First-principles data

Q: What does r2SCAN ΔSCF on r2SCAN+rVV10 geometries give for a surface Zn atom (bonded to 4 O, and to O of the adsorbate; 1.1 Å below the adsorbate-free surface's top heavy atom; one of 2 alike) beside the adsorbed product of the step OH* + EtOH → OEt* + H2O on ZnO(0001) (wurtzite, hydroxylated, 5.6 bridging OH/nm²) (coverage 0.92 per nm²) (remark: the slab has an unscreened polarization field; the product may have lower forms)?
A: The final-state (screening) part of the Zn 2p3/2 shift (relative to the substrate's own line) is 0.29 eV.